{"formula": "cubic calcium ruthenium trioxide", "sg": "Pm-3m", "case": "in the unit cell of SrRuO3", "xc": "r2SCAN", "density of states within about 0.2 eV of the Fermi energy [states/eV per atom]": 0.225, "spin polarization around the Fermi energy [%]": -65.46, "highest spin moment of any atom [μ_B]": 1.532}
{"formula": "W2ZrN3", "sg": "P-3m1", "xc": "PBEsol", "density of states within about 0.2 eV of the Fermi energy [states/eV per atom]": 0.430}
{"formula": "Ni3GeSi", "sg": "Cmcm", "case": "+4.5% shear strain between [001] and [100]", "xc": "LDA", "density of states within about 0.2 eV of the Fermi energy [states/eV per atom]": 0.404}
{"formula": "SnZrSe4", "sg": "P2/m", "case": "biaxial ε_∥ = -1.5%, (100) plane", "xc": "PBE+D3(BJ)", "remark": "doubtful: the k-mesh, or the interpolation on it, may be too coarse", "density of states within about 0.2 eV of the Fermi energy [states/eV per atom]": 0.242}
{"formula": "MoWN2", "sg": "Pmm2", "xc": "LAK", "density of states within about 0.2 eV of the Fermi energy [states/eV per atom]": 0.502, "average Fermi velocity [10⁵ m/s]": 5.766}
{"formula": "PtVSi", "sg": "F-43m", "case": "at a pressure of 16 GPa", "xc": "LDA", "density of states within about 0.2 eV of the Fermi energy [states/eV per atom]": 0.817, "average Fermi velocity [10⁵ m/s]": 1.971, "spin polarization around the Fermi energy [%]": 58.32, "highest spin moment of any atom [μ_B]": 0.824}
{"formula": "BiTaTe4", "sg": "P-6m2", "xc": "PBE", "density of states within about 0.2 eV of the Fermi energy [states/eV per atom]": 0.856}
{"formula": "Ti2PdZn", "sg": "P4/mmm", "case": "-1% biaxial strain in the (001) plane", "xc": "PBE", "density of states within about 0.2 eV of the Fermi energy [states/eV per atom]": 1.121, "average Fermi velocity [10⁵ m/s]": 2.458, "strain energy per atom [meV per atom]": 1.188, "average in-plane stress (tensile positive) [GPa]": -0.810}
{"formula": "NbWCSi", "sg": "R3m", "xc": "r2SCAN", "density of states within about 0.2 eV of the Fermi energy [states/eV per atom]": 0.767, "average Fermi velocity [10⁵ m/s]": 4.036}
{"formula": "Hf2CN", "sg": "R-3m", "xc": "PBE", "density of states within about 0.2 eV of the Fermi energy [states/eV per atom]": 0.226, "average Fermi velocity [10⁵ m/s]": 8.951}
{"formula": "Sn2CuAg2Pd3", "sg": "Pmm2", "xc": "WC", "density of states within about 0.2 eV of the Fermi energy [states/eV per atom]": 0.384}
{"formula": "AuScGe", "sg": "P63mc", "case": "at a pressure of 5 GPa", "xc": "r2SCAN", "remark": "doubtful", "density of states within about 0.2 eV of the Fermi energy [states/eV per atom]": 0.138}
{"formula": "SrGeAs2", "sg": "P3m1", "xc": "PBE+D3(BJ)", "density of states within about 0.2 eV of the Fermi energy [states/eV per atom]": 0.635, "average Fermi velocity [10⁵ m/s]": 1.948}
{"formula": "ZrNb4N5", "sg": "R-3m", "case": "in the unit cell of Hf4ZrN5", "xc": "PBEsol", "density of states within about 0.2 eV of the Fermi energy [states/eV per atom]": 0.468}
{"formula": "AgAuNi2", "sg": "Pmm2", "xc": "PBEsol", "density of states within about 0.2 eV of the Fermi energy [states/eV per atom]": 1.173, "average Fermi velocity [10⁵ m/s]": 2.360, "spin polarization around the Fermi energy [%]": -60.73, "highest spin moment of any atom [μ_B]": 0.361}
{"formula": "D023 hafnium trialuminide", "case": "biaxial ε_∥ = +2%, (110) plane", "xc": "PBEsol", "density of states within about 0.2 eV of the Fermi energy [states/eV per atom]": 0.280, "strain energy per atom [meV per atom]": 10.87, "average in-plane stress (tensile positive) [GPa]": 4.990}